First-principles data

formula & case & theory & remark & result \\
\hline
a parallel bilayer of HfSe2 on ZrSe2 in AbC CaB stacking & sites lettered from the bottom, anions in capitals, strained to a common lattice & HSE06-D3(BJ) on r2SCAN+rVV10 geometries & not checked against measurements; sensitive to the layer spacing, which this method didn't relax & energy difference ΔE from the AbC AbC configuration 138.89 meV per unit cell \\
parallel bilayer of PtSe2 on HfS2 with its upper layer shifted 5/12 of the cell's long diagonal from AbC CaB stacking & sites lettered from the bottom, anions in capitals, strained to a common lattice, AbC AbC is at 1/3 & r2SCAN+rVV10 & not checked against measurements & energy difference ΔE from the AbC AbC configuration 11.02 meV per unit cell; perpendicular distance between facing atomic planes of neighbouring layers 3.136 angstrom; change in electrostatic potential from the bottom vacuum to the top vacuum -18.7 mV \\